α-cristobalite SiO2(101) with a single-silanol density of 4.9 nm⁻², band of the O-H stretch of hydrogen-bonded OH bonded to Si (one mode per cell) at the reacting site after the step Zr-O-H* + Hf(NMe2)4 → Zr-O-Hf(NMe2)3* + HNMe2 (earlier: ZrCl4 binds at O-H and loses Cl as HCl, then H2O replaces the grafted group's Cl with OH, releasing HCl (three times)), cell area 1.6 nm² by r2SCAN+rVV10 (remark: such values missed their lab check in r2SCAN+rVV10; the product may have lower forms) → vibrational frequency in the harmonic approximation 2192 cm-1, harmonic band position after H → D exchange 1628 cm-1